{"compound": "K₂NaLaF₆", "space_group": "I4/m, tetragonal", "system": "under biaxial strain of +1.5% in the (001) plane", "method": "hybrid DFT (HSE06)", "unit-cell edge length a [angstrom]": 6.394, "c-axis lattice parameter [angstrom]": 9.080, "mass per unit volume [g/cc]": 3.168, "average nearest-neighbor distance ⟨dNN⟩ [angstrom]": 2.386, "shortest K–neighbor distance in the first coordination shell [angstrom]": 2.776, "longest center-to-vertex distance in the K coordination polyhedron [angstrom]": 2.776}